At the r²SCAN+rVV10 level, K2PbSnS4 (space group #31) shows a mean atoms-in-molecules (AIM) basin volume for K of 22.2 Å3, a mean atoms-in-molecules (AIM) basin volume for Pb of 31.8 Å3, a mean atoms-in-molecules (AIM) basin volume for Sn of 18.9 Å3 and a mean atoms-in-molecules (AIM) basin volume for S of 37.7 Å3.

At the DFT-r2SCAN level, FeCo2Ga4 (space group I4/mmm) shows a principal component of the electric field gradient at the iron site of -1.20 ×10²¹ V/m², a quadrupole asymmetry parameter for iron of 0.00, a principal component of the electric field gradient at the cobalt site of -3.06 ×10²¹ V/m², a quadrupole asymmetry parameter for cobalt of 0.54, a Co quadrupolar coupling constant C_Q (absolute value) of 31.1 MHz and a highest-frequency Co NQR line of 6.46 MHz.

At the r²SCAN+rVV10 level, Y5Br8 (space group #12) shows a formation enthalpy of -1.75 eV atom⁻¹.

At the DFT-r2SCAN level, Hf2ZrSn (space group #63) shows a cell volume per atom of 22.8 Å3/atom.